{"formula": "α-calcium", "case": "-4.5% (001) biaxial strain, out-of-plane dimension fixed", "xc": "DFT-LDA", "resistivity times mean free path, ρλ (in the basal plane) [10⁻¹⁶ Ω m²]": 14.58, "resistivity times mean free path, ρλ (along c) [10⁻¹⁶ Ω m²]": 15.03}
{"formula": "Ta3WC2", "sg": "P3m1", "xc": "DFT (PBEsol)", "resistivity times mean free path, ρλ (in the basal plane) [10⁻¹⁶ Ω m²]": 15.18, "resistivity times mean free path, ρλ (along c) [10⁻¹⁶ Ω m²]": 13.57, "Poisson's ratio (Hill average)": 0.271, "longitudinal speed of sound in a polycrystal [km/s]": 5.610, "transverse speed of sound in a polycrystal [km/s]": 3.146, "elastic Debye temperature [K]": 440.4}
{"formula": "N2TaTi", "sg": "P-6m2, no. 187", "case": "constrained to the HfTaN2 lattice", "xc": "DFT (PBEsol)", "resistivity times mean free path, ρλ (in the basal plane) [10⁻¹⁶ Ω m²]": 18.23, "resistivity times mean free path, ρλ (along c) [10⁻¹⁶ Ω m²]": 7.291}
{"formula": "Pt", "sg": "Fm-3m", "case": "-3% biaxial strain in the (001) plane", "xc": "DFT (PBEsol)", "resistivity times mean free path, ρλ (in the basal plane) [10⁻¹⁶ Ω m²]": 3.472, "resistivity times mean free path, ρλ (along c) [10⁻¹⁶ Ω m²]": 3.580, "energy relative to the unstrained cell [meV/atom]": 24.39, "mean in-plane stress, positive in tension [GPa]": -10.09}
{"formula": "Al2Ti", "sg": "I4/mmm, no. 139", "xc": "DFT (r2SCAN)", "resistivity times mean free path, ρλ (in the basal plane) [10⁻¹⁶ Ω m²]": 11.54, "resistivity times mean free path, ρλ (along c) [10⁻¹⁶ Ω m²]": 15.48}
{"formula": "Nb2W3", "sg": "I4/mmm, no. 139", "xc": "DFT (PBEsol)", "resistivity times mean free path, ρλ (in the basal plane) [10⁻¹⁶ Ω m²]": 7.397, "resistivity times mean free path, ρλ (along c) [10⁻¹⁶ Ω m²]": 9.406, "Poisson's ratio (Hill average)": 0.321, "longitudinal speed of sound in a polycrystal [km/s]": 5.182, "transverse speed of sound in a polycrystal [km/s]": 2.663, "elastic Debye temperature [K]": 350.2}
{"formula": "Mo2RhPt", "sg": "P4mm", "case": "on the lattice of Ru2RhPt", "xc": "DFT (PBEsol)", "resistivity times mean free path, ρλ (in the basal plane) [10⁻¹⁶ Ω m²]": 6.771, "resistivity times mean free path, ρλ (along c) [10⁻¹⁶ Ω m²]": 17.23}
{"formula": "Mo2Ta", "sg": "I4/mmm, no. 139", "case": "constrained to the TaNi2 lattice", "xc": "DFT (r2SCAN)", "resistivity times mean free path, ρλ (in the basal plane) [10⁻¹⁶ Ω m²]": 5.341, "resistivity times mean free path, ρλ (along c) [10⁻¹⁶ Ω m²]": 4.898}